{"formula": "wurtzite Al0.75Sc0.25N doped with 8.33% Y on the cation sites", "case": "(0001) film, 0% biaxial strain, one Al32Sc12Y4N48 SQS, lowest-barrier unconstrained switching path found, 48 f.u.", "xc": "DFT-r2SCAN", "remark": "not checked against measurements", "activation barrier for ferroelectric switching [meV per formula unit]": 62.4}
{"formula": "one Li atom on free-standing pristine monolayer h-BN, at 6% biaxial tension", "xc": "r2SCAN+rVV10", "remark": "this method missed its lab check", "binding energy at the global-minimum site with respect to the free atom, positive if bound [eV]": 0.17, "energy at the top of the pass-through barrier, relative to the atom far from the sheet [eV]": 3.72, "energy of the Li atom at its global minimum site, bulk Li as reference [eV]": 1.45, "relative energy of the pass-through transition state (zero: Li atom in its bulk) [eV]": 5.34}
{"formula": "AlCl3 adsorbed on the hydroxylated (110) surface of rutile SnO2 carrying 4.7 terminal and 4.7 bridging OH per nm²", "case": "coverage 0.78 × 10¹⁴ cm⁻², molecular state", "xc": "ωB97M-V//r2SCAN+rVV10", "remark": "not checked against measurements; depends on the slab's thickness; counts from the monomer, though the vapour can be largely dimers; a bond of the surface opens", "adsorption energy, defined as E(adsorbate/surface) − E(surface) − E(free adsorbate) [eV]": -2.30}
{"formula": "Ti2CN", "sg": "I41/amd", "case": "Cu on C's site, an ordered alloy", "xc": "RPBE on r2SCAN geometries", "remark": "not checked against measurements", "Cu impurity formation energy, referenced to bulk Cu and diamond [eV]": 3.96}
{"formula": "surface reaction MoCl_ad → Mo_ad + Cl_ad on Si/Mo(110) (Si precoverage 14.3 atoms nm⁻²)", "case": "simulation cell of 1.12 nm² in the surface plane", "xc": "optB88-vdW//rev-vdW-DF2", "remark": "the same calculation in rev-vdW-DF2 missed its lab check on clean surfaces' barriers; the surface itself rearranges; the barrier may be too high, as the path starts above the reactants' lowest state", "activation barrier relative to the adsorbed reactant [eV]": 0.66, "E_TS − E(separately adsorbed products) [eV]": 0.54}
{"formula": "the aqueous equilibrium [RuF3(OH)(H2O)2] + HF ⇌ [RuF4(H2O)2] + H2O", "xc": "PBE0-D3(BJ)/SMD//B3LYP-D4 with 12 explicit outer waters", "remark": "not checked against measurements, and ωB97M-V/SMD's mean absolute error on binding constants is 1.8 log units", "decadic logarithm of K_eq at 25 °C": -1.5}
{"formula": "H-passivated Si(100)-2×1 with each dimer atom bonded to one H", "case": "reaction HfCpCl3 → Hf(C5H5)Cl2* + Cl* (opening one of the surface's Si-Si bonds; HfCpCl3 = trichloro(cyclopentadienyl)hafnium), at a gas pressure of 10 Pa, in a 1.18 nm² simulation cell", "xc": "transition-state theory on optB88-vdW//r2SCAN+rVV10", "remark": "r2SCAN+rVV10 missed its lab check on sticking probabilities; the product can fall back, so it assumes a further step that takes 1 s; with estimated vibrations", "log10 of the net rate per site in s⁻¹ at 150 °C, for this reaction in the absence of competing ones": -19.1, "log10 of the net rate per site in s⁻¹ at 250 °C, for this reaction in the absence of competing ones": -18.3, "log10 of the net rate per site in s⁻¹ at 350 °C, for this reaction in the absence of competing ones": -17.7, "log10 of the net rate per site in s⁻¹ at 450 °C, for this reaction in the absence of competing ones": -17.3}
{"formula": "amorphous In-Ga-Zn-O (In:Ga:Zn = 3:1:2)", "case": "O atom (neighbours Zn at 2.02 Å (which has 4 O), Zn at 2.02 Å (4 O), In at 2.08 Å (5 O), In at 2.10 Å (5 O); 2.67 Å from the defect) at an O vacancy (charge +2; the missing O was bonded to 4 In; nearest metals In at 2.0 Å, In at 2.3 Å, In at 2.4 Å, In at 2.4 Å and Ga at 3.3 Å)", "xc": "DFT-r2SCAN", "remark": "not checked against measurements; a learned potential made the glass; includes a lasting rearrangement of the glass; without the cell's charged background, about 0.2 eV higher per unit of positive charge; with the core hole its sign may differ", "initial-state oxygen 1s core-electron binding energy minus its mean value in the film without defects [eV]": 0.98, "O 1s BE shift (initial state only, same atom, defective minus pristine) [eV]": 0.65}
{"formula": "Sn-doped SrTiO3 perovskite (2 Sn replacing Ti per 8 f.u.)", "case": "one quasi-random cell, stress-free, space group Cmc21, pseudocubic axes a ≤ b ≤ c, single domain at 0 K and fixed strain", "xc": "DFT (LDA)", "remark": "the same calculation in r2SCAN+rVV10 missed its lab check; the cell is polar, so this may be a frozen ferroelectric's response; omits the quantum motion that keeps real SrTiO3 non-polar", "c-axis relative permittivity between −1 and +1 MV/cm": 111, "induced polarisation along the c axis at 1 MV/cm [μC/cm2]": 9.73, "energy-storage density W at E = 1 MV/cm (E ∥ c) [J/cm³]": 3.79}
{"formula": "rutile-phase TiO2 with 1 substitutional Hf on the Ti sublattice per 8-formula-unit supercell", "case": "(110)-oriented film, pseudomorphic on SnO2, P1 symmetry, axes of the ideal rutile cell with a ≤ b", "xc": "DFT-PBEsol", "remark": "the same calculation in PBEsol on the r2SCAN+rVV10 structure missed its lab check; functionals give different space groups; for one orientation of the dopants", "a-axis high-frequency permittivity ε_∞": 6.29, "electronic dielectric constant ε_∞ along b": 6.28, "optical dielectric constant along the c axis": 6.98}
{"formula": "pristine Ru(0001)", "case": "reaction [C4H7O]* + Hf(OtBu)4 → OtBu* + [C4H7O]Hf(OtBu)3* (Hf(OtBu)4 = tetrakis(tert-butoxo)hafnium) at a full inhibitor layer of butanal (bound by butanal → C4H7O* + ½ H2; 3.8 per nm²), less one molecule per cell,, at a gas pressure of 10 Pa, in a 1.57 nm² simulation cell", "xc": "transition-state theory on optB88-vdW//r2SCAN+rVV10", "remark": "not checked against measurements; with estimated vibrations", "lg(k/s⁻¹) for the reaction starting from the adsorbed state, 250 °C": -12.1}
{"formula": "electron-impact ion-pair formation from gas-phase IrOCl3 giving IrCl3⁺ and O⁻", "xc": "CCSD(T)//ωB97X-D3(BJ)", "remark": "not checked against measurements; some of this molecule's thresholds have a large triples correction; a ground state's spin is unsure", "0 K thermochemical limit for the reaction [eV]": 12.00}